Calculated properties

Task: estimate the r2SCAN+U and PBEsol+U result for inverse spinel nickel gallate (space group P4122).
Answer: C11 354 GPa, C12 120 GPa, C13 168 GPa, C33 300 GPa, C44 115 GPa and C66 68.1 GPa

Q: What does r2SCAN give for KZn2(BO3)Br2 (space group R32)?
A: The phonon free energy F_ph(50 K) is 63 meV per atom, the phonon free energy F_ph(100 K) is 58 meV per atom, the phonon free energy F_ph(200 K) is 40 meV per atom, the phonon free energy F_ph(298 K) is 13 meV per atom, the phonon free energy F_ph(600 K) is -106 meV per atom and the phonon free energy F_ph(1000 K) is -318 meV per atom.

Q: What does HSE06 with spin–orbit coupling give for holes in SrTaF7 (space group P21/m) (remark: The holes are so heavy that they may hop rather than move in bands, which the calculation assumes)?
A: The S (900 K, doping 1e+18 cm⁻³) is 857 μV/K, the S (900 K, doping 1e+19 cm⁻³) is 659 μV/K, the S (900 K, doping 1e+20 cm⁻³) is 461 μV/K and the S (900 K, doping 1e+21 cm⁻³) is 265 μV/K.

Q: What does HSE06 with spin–orbit coupling give for electrons in KP (space group P212121)?
A: The peak relaxation-time-normalized power factor at 300 K is 5.3 ×10¹⁰ W/(m K² s), the peak relaxation-time-normalized power factor at 600 K is 15 ×10¹⁰ W/(m K² s) and the peak relaxation-time-normalized power factor at 900 K is 25 ×10¹⁰ W/(m K² s).

Q: What does HSE06 with spin–orbit coupling give for electrons in t-hafnia?
A: The S (900 K, doping 1e+18 cm⁻³) is -698 μV/K, the S (900 K, doping 1e+19 cm⁻³) is -500 μV/K, the S (900 K, doping 1e+20 cm⁻³) is -308 μV/K and the S (900 K, doping 1e+21 cm⁻³) is -154 μV/K.

Q: What does r2SCAN give for chalcopyrite BeSiAs2 (space group I-42d) (at a temperature of 300 K)?
A: The lattice thermal conductivity is 120 W/(m K), the κ_lat without phonon-isotope scattering is 120 W/(m K), the lattice thermal conductivity including grain-boundary scattering (100 nm grains) is 29 W/(m K), the lattice thermal diffusivity α_L is 69 mm²/s, the isochoric heat capacity Cv is 1.79 MJ/(m³ K) and the heat-capacity-weighted phonon–phonon linewidth in per cent of frequency is 0.21.

Task: estimate the HSE06 with spin–orbit coupling result for electrons in KAs4O6(N3) (space group P6/mmm).
Answer: S (300 K, doping 1e+18 cm⁻³) -396 μV/K, S (300 K, doping 1e+19 cm⁻³) -207 μV/K, S (300 K, doping 1e+20 cm⁻³) -63 μV/K and S (300 K, doping 1e+21 cm⁻³) -57 μV/K

Task: estimate the r2SCAN result for CoGa2S4 (space group I-4).
Answer: phonon free energy F_ph(50 K) 43 meV per atom, phonon free energy F_ph(100 K) 40 meV per atom, phonon free energy F_ph(200 K) 26 meV per atom, phonon free energy F_ph(298 K) 2 meV per atom, phonon free energy F_ph(600 K) -112 meV per atom and phonon free energy F_ph(1000 K) -321 meV per atom

Task: estimate the r2SCAN result for DyPt4In4 (space group P63/mmc).
Answer: resistivity ρ_a at T = 300 K 11 μΩ-cm and c-axis resistivity at 300 K 45 μΩ-cm

Task: estimate the HSE06 with spin–orbit coupling result for CuPt2S4 (space group P2/m).
Answer: undoped Seebeck coefficient along the best-conducting direction at 600 K 434 μV/K, undoped Seebeck coefficient along the best-conducting direction at 900 K 380 μV/K, undoped Seebeck coefficient along the second-best conducting direction at 600 K -740 μV/K, undoped Seebeck coefficient along the second-best conducting direction at 900 K -560 μV/K, Seebeck coefficient S of the undoped material at 600 K along the principal axis of lowest conductivity -655 μV/K and Seebeck coefficient S of the undoped material at 900 K along the principal axis of lowest conductivity -543 μV/K

Task: estimate the r2SCAN result for LaGaTeO6 (space group P-31c) (at a temperature of 600 K).
Answer: lattice thermal conductivity 3.6 W/(m K), κ_lat without phonon-isotope scattering 3.6 W/(m K), lattice thermal conductivity including grain-boundary scattering (100 nm grains) 3.0 W/(m K), lattice thermal diffusivity α_L 1.3 mm²/s, isochoric heat capacity Cv 2.85 MJ/(m³ K) and heat-capacity-weighted phonon–phonon linewidth in per cent of frequency 3.3

Q: What does HSE06 with spin–orbit coupling give for Sr3InP3 (space group Pnma)?
A: The n_i at 900 K is 1.1e+16 cm^-3.